{"compound": "Ni2Lu7", "space_group": "C2/c", "method": "PBE", "density ρ [g/cm^3]": 10.02, "energy relative to the most stable decomposition products [meV atom⁻¹]": 10, "cohesion energy [eV per atom]": 4.53, "electronic DOS g(E_F) [per eV per atom]": 1.18}
{"compound": "EuAlB2O6", "space_group": "R-3", "method": "r2SCAN", "density ρ [g/cm^3]": 4.90, "energy relative to the most stable decomposition products [meV atom⁻¹]": 22, "cohesion energy [eV per atom]": 6.50}
{"compound": "LaNaSe2", "space_group": "I4_1/amd", "method": "r2SCAN", "density ρ [g/cm^3]": 4.65, "energy relative to the most stable decomposition products [meV atom⁻¹]": 6, "cohesion energy [eV per atom]": 4.53}
{"compound": "Ta3VO6", "space_group": "P-1", "method": "PBE", "density ρ [g/cm^3]": 8.64, "cohesion energy [eV per atom]": 7.23}
{"compound": "V2SrO6", "space_group": "Cmce", "system": "ISPIN = 1", "method": "r2SCAN+rVV10", "density ρ [g/cm^3]": 3.38, "cohesion energy [eV per atom]": 6.03}
{"compound": "NO3Cl", "space_group": "P2_1/m", "method": "r2SCAN+D4", "density ρ [g/cm^3]": 1.93, "energy relative to the most stable decomposition products [meV atom⁻¹]": 70}
{"compound": "Ir2ThP2", "space_group": "P3_121", "method": "r2SCAN", "density ρ [g/cm^3]": 12.15, "cohesion energy [eV per atom]": 6.40, "electronic DOS g(E_F) [per eV per atom]": 0.419}
{"compound": "AlCuZr6", "space_group": "Fm-3m", "method": "PBEsol", "density ρ [g/cm^3]": 6.70, "electronic DOS g(E_F) [per eV per atom]": 0.69}
{"compound": "EuAg5", "space_group": "P6/mmm", "method": "PBE", "density ρ [g/cm^3]": 8.75, "energy relative to the most stable decomposition products [meV atom⁻¹]": -6, "cohesion energy [eV per atom]": 2.61, "electronic DOS g(E_F) [per eV per atom]": 0.55}
{"compound": "MnMgTl2O6", "space_group": "R-3", "method": "r2SCAN", "density ρ [g/cm^3]": 8.68, "energy relative to the most stable decomposition products [meV atom⁻¹]": 36, "cohesion energy [eV per atom]": 4.20}
{"compound": "CoKRbO3", "space_group": "Ama2", "method": "r2SCAN+U", "density ρ [g/cm^3]": 3.39}
{"compound": "Gd6SiS7", "space_group": "R3", "method": "r2SCAN", "density ρ [g/cm^3]": 6.57, "energy relative to the most stable decomposition products [meV atom⁻¹]": 55, "cohesion energy [eV per atom]": 5.63}
{"compound": "GeAs4Te4", "space_group": "P-3m1", "method": "r2SCAN+rVV10", "density ρ [g/cm^3]": 6.34, "energy relative to the most stable decomposition products [meV atom⁻¹]": 59, "cohesion energy [eV per atom]": 2.89, "electronic DOS g(E_F) [per eV per atom]": 0.06}
{"compound": "K2FeTcS4", "space_group": "P4222", "method": "r2SCAN+rVV10", "density ρ [g/cm^3]": 3.20, "cohesion energy [eV per atom]": 4.11, "electronic DOS g(E_F) [per eV per atom]": 0.562}
{"compound": "CuMgO2", "space_group": "P4/mmm", "method": "r2SCAN+rVV10", "density ρ [g/cm^3]": 5.03, "cohesion energy [eV per atom]": 4.51}
{"compound": "Cs2TiI6", "space_group": "Fm-3m", "method": "r2SCAN", "density ρ [g/cm^3]": 4.53, "energy relative to the most stable decomposition products [meV atom⁻¹]": -44, "cohesion energy [eV per atom]": 2.83}
{"compound": "Ta3Ba2RbO10", "space_group": "P4/mmm", "method": "r2SCAN+rVV10", "density ρ [g/cm^3]": 7.28, "energy relative to the most stable decomposition products [meV atom⁻¹]": 18, "cohesion energy [eV per atom]": 6.89}
{"compound": "RbPt3AuSn4", "space_group": "Cm", "method": "r2SCAN", "density ρ [g/cm^3]": 9.84, "energy relative to the most stable decomposition products [meV atom⁻¹]": 119, "cohesion energy [eV per atom]": 4.22, "electronic DOS g(E_F) [per eV per atom]": 0.30}
{"compound": "Rb2AgMnF6", "space_group": "I4/mmm", "method": "r2SCAN+U", "density ρ [g/cm^3]": 4.59, "energy relative to the most stable decomposition products [meV atom⁻¹]": 9}
{"compound": "thenardite-type Ag2SO4", "lab value": "density 5.45 g/cm³ (302 K)", "method": "r2SCAN+D4", "density ρ [g/cm^3]": 5.49, "energy relative to the most stable decomposition products [meV atom⁻¹]": -104}
{"compound": "FeMnY2O7", "space_group": "Imma", "method": "r2SCAN+U", "density ρ [g/cm^3]": 5.38, "electronic DOS g(E_F) [per eV per atom]": 0.165}
{"compound": "Li3PSe4", "space_group": "Pmn21", "method": "PBE", "density ρ [g/cm^3]": 3.23, "cohesion energy [eV per atom]": 3.13}
{"compound": "EuTh2As2", "space_group": "R-3m", "method": "r2SCAN", "density ρ [g/cm^3]": 8.43, "energy relative to the most stable decomposition products [meV atom⁻¹]": 204, "cohesion energy [eV per atom]": 5.08, "electronic DOS g(E_F) [per eV per atom]": 0.32}
{"compound": "InNi2Th2", "space_group": "P4/mbm", "method": "PBEsol", "density ρ [g/cm^3]": 11.08, "electronic DOS g(E_F) [per eV per atom]": 0.81}